With DFT-PBEsol, we obtain for a neutral tin vacancy (V_Sn) in CaSn2O5 (Cmcm) (48-atom supercell) a net spin moment of the cell of 2 μB and a largest spin moment on one atom of 0.575 μB.
With DFT-HSE06, we obtain for a neutral Y vacancy (14-fold site) in Y3NbRu4 (P4/mmm) (32-atom cell, from the pure elements) (remark: doubtful: it includes the strain energy of another functional's geometry) a formation energy of 5.01 eV.